- platinum silicide [F-43m]: DFT (LDA) density of states within about 0.2 eV of the Fermi level 0.392 states/eV per atom, mean Fermi velocity 9.729 10⁵ m/s, energy relative to the Pnma structure 431.5 meV/atom
- vanadium niobium oxide VNbO4 [P-4m2]: DFT-r2SCAN (remark: doubtful) density of states within about 0.2 eV of the Fermi level 0.070 states/eV per atom, spin polarisation near the Fermi level 72.93 %
- HfTiVN3 [P3m1]: DFT-PBEsol density of states within about 0.2 eV of the Fermi level 0.486 states/eV per atom
- bismuth niobium selenide BiNbSe4 [Cmmm]: DFT-PBE (remark: doubtful) density of states within about 0.2 eV of the Fermi level 0.311 states/eV per atom